Simulation summary

crystal; symmetry; system; theory; remark; result; experiment
SnIn2Pd9; P-3m1, No. 164; -; RPBE; doubtful: it includes the strain energy of another functional's geometry; enthalpy of formation -0.41 eV/atom; -
SiSeH2; P4/mmm, No. 123; -; SCAN; -; cell volume per atom 13.4 Å^3/atom; -
CdZnSnO4; Imma; -0.8% biaxial strain in the (010) plane; PBEsol; -; "unit cell dimension a 6.122 Å; lattice parameter b 6.457 Å; c-axis length 8.997 Å; ρ_calc 6.733 g/cc; mean NN distance 2.047 Å; shortest center-to-vertex distance in the O coordination polyhedron 1.970 Å"; -
GeBiSbTe4; -; nanosheet, uniaxially strained in-plane by +2%, normal to a shortest lattice vector, remaining dimensions unchanged; HSE06; doubtful; electron affinity χ 5.11 eV; -
Pd; -; -; optB88-vdW; -; "average DOS within approximately ±0.2 eV of the Fermi level 2.212 states/eV per atom; average electron speed at the Fermi level 2.776 10⁵ m/s; Voigt–Reuss–Hill shear modulus 44.15 GPa; Young's modulus E in the Hill approximation 121.9 GPa; elastic constant C11 201.9 GPa; elastic constant C12 154.7 GPa"; shear modulus = 48 GPa (polycrystal, 298 K), Young's modulus = 121 GPa, C11 = 222.13 GPa (single crystal, 293 K, ultrasonic), C12 = 176.1 GPa (0 K, adiabatic)
Zn2Mg2S2SeTe; P1, No. 1; -; PBE; -; longest center-to-vertex distance in the Zn coordination polyhedron 2.645 Å; -
ordered Zr0.25Ti0.75Si; Pmc21, No. 26; ordered Pmc21 structure with 40% unlike-atom pairs; r2SCAN; -; calculated bandgap energy 0.00 eV; -
Zr2BaO5; C2/m, No. 12; -; rigid-ion Morse (force field); -; lowest optical-branch frequency at the BZ center (negative for an imaginary mode) 43.48 cm-1; -
NbTaCN; P3m1, No. 156; ε_[0001] = +2.4%, uniaxial; PBEsol; -; "average DOS within approximately ±0.2 eV of the Fermi level 0.527 states/eV per atom; average electron speed at the Fermi level 3.733 10⁵ m/s; E(ε) − E(0) 14.65 meV per atom; uniaxial normal stress (compression negative) 17.76 GPa"; -
ZrPbO3; Amm2, No. 38; uniaxial [100] strain of -2.4%, laterally clamped; r2SCAN; -; calculated bandgap energy 3.09 eV; -
ZrSnSe4; P2/m; -; PBE+D3(BJ); -; cell volume per atom 25.2 Å^3/atom; -
Bi2Mg2Sr; P-3m1, No. 164; keeping the CaMg2Bi2 lattice; PET-OMat-S (machine-learned potential); -; B0 44 GPa; -